DFT results

[BEEF-vdW] Mo2Cr4V (C2/m): density of states within about 0.4 eV of the Fermi level = 0.694 states/eV per atom, energy of mixing from VMo6 and VCr6 in the R-3m structure = 47.80 meV/atom
[r²SCAN+rVV10] Pt5ZrAs (P4/mmm): density of states within about 0.4 eV of the Fermi level = 0.400 states/eV per atom
[PET-OMAD-S (machine-learned potential)] Al4Ag6Y (P-6m2), point defect In_Ag (11-fold site), 1 out of 18: substitution energy = 0.43 eV
[r²SCAN+rVV10] ZnCaBaP2(1 0 0) slab (Cmc21), 4.2 Å thick: electron affinity = 1.39 eV
[r²SCAN+rVV10] MnCs2F2Cl4(1 0 0) slab (I4/mmm), 6.9 Å thick: net moment = 0.33 μB/atom
[r²SCAN+rVV10] SnPt4La2Si3 (C222), point defect Ge_Si (5-fold site), 1 out of 9: substitution energy = 0.31 eV
[GGA-PBEsol] AcZnAsO (P4/nmm), (100) surface, 4.1 Å film: electron affinity = 3.23 eV
[r²SCAN] AlMoNb2C2 (P3m1), neutral point defect V_C (site 4 of 4), 48-atom simulation cell, with respect to the elemental phases (remark: doubtful): defect formation energy = 0.01 eV
[r²SCAN+D3(BJ)] InClBr2 (P1), point defect Se_Cl (site 2 of 2), 1 out of 8: substitution energy = 2.38 eV
[sX-LDA] PdRb2Cl3I (Amm2): calculated band gap = 2.00 eV
[BEEF-vdW] CuLi4Cl5 (R3m), neutral point defect V_Li (site 1 of 4), 40-atom simulation cell (remark: doubtful: the moment doesn't fit the electron count, so bands are partly filled on this k-mesh): net spin moment of the cell = 0.797 μB, largest spin moment on one atom = 0.164 μB
[r²SCAN+D3(BJ)] V2Mo2S7Se (P1), point defect W_Mo (next to 5 S and 1 Se), 1 out of 4: lattice constant a = 3.183 Å, lattice constant b = 5.530 Å, lattice constant c = 12.53 Å, mean distance from the doped site to its 6 nearest neighbours = 2.407 Å, change in volume per atom = 0.155 %
[GGA-PBEsol] Ga3Cu2Sc3 (Cmcm), point defect Hf_Sc (next to 4 Cu, 7 Ga and 4 Sc), 1 out of 18: density of states within about 0.4 eV of the Fermi level = 0.664 states/eV per atom
[r²SCAN+rVV10] ZrMn2Ge2(1 0 0) slab (I4/mmm), 5.6 Å thick: work function = 4.55 eV
[GGA-PBEsol] La3Al2Ga2 (Immm): longitudinal speed of sound in a polycrystal = 3.881 km/s, transverse speed of sound in a polycrystal = 2.032 km/s, elastic Debye temperature = 228.4 K
[GGA-PBEsol] Rh5Pt4 (I4/mmm): density of states within about 0.2 eV of the Fermi level = 1.704 states/eV per atom
[r²SCAN] tetragonal strontium titanium trioxide, point defect Cu_Ti, 1 out of 8: substitution energy = 10.11 eV
[HSE] SnGaPdSc3 (I4/mmm): energy of formation = -0.74 eV/atom
[HSE] GaCdSbTe (R3m): calculated band gap = 0.61 eV
[GGA-PBEsol] α-elemental tin, point defect C_Sn, 1 out of 32: density of states within about 0.4 eV of the Fermi level = 0.134 states/eV per atom
[r²SCAN] AlCo2Ge (P4/mmm), point defect In_Ge, 1 out of 8 (remark: doubtful: the cells may be in different spin or electronic states, so their differences needn't come from the stated change): density of states within about 0.4 eV of the Fermi level = 0.308 states/eV per atom
[HSE] Sn2V4Nb3 (P-3m1) (remark: doubtful: it includes the strain energy of another functional's geometry): energy of formation = -0.11 eV/atom
[HSEsol] La3BiO (R-3m), N substituting for O, 1 in 9: density of states within about 0.4 eV of the Fermi level = 0.812 states/eV per atom
[r²SCAN] Al6CuPt (Pmmm): energy of formation = -0.31 eV/atom
[r²SCAN] TaTi3N (Pm-3m), neutral point defect V_Ti, 40-atom simulation cell: mean outward shift of the defect site's first shell of neighbours = -0.006 Å, largest shift of a host atom = 0.055 Å
[N12] Ir5Sc2P2 (P4/mmm), neutral point defect V_Ir (12-fold site), 36-atom simulation cell: density of states within about 0.4 eV of the Fermi level = 0.430 states/eV per atom
[MS0] MgZnS2 (P-4m2): calculated widest gap near the Fermi level = 3.379 eV, calculated gap between filled and empty levels = 3.379 eV
[WC] Sn3Au2 (P63/mmc), neutral point defect V_Au, 40-atom simulation cell: density of states within about 0.4 eV of the Fermi level = 0.413 states/eV per atom
[PET-OMat-S (machine-learned potential)] W4MoTa3B4 (Amm2): energy of formation = -0.41 eV/atom
[r²SCAN] Zn2AgY3(1 0 1) slab (P4/mmm), 6.7 Å thick: calculated band gap = 0.00 eV
[HSE] cubic mercury difluoride: calculated smallest direct gap = 2.895 eV
[DFT-LDA] Ge3Si2C (I-4m2): lowest optical phonon at the zone centre (negative if imaginary) = 94.87 cm⁻¹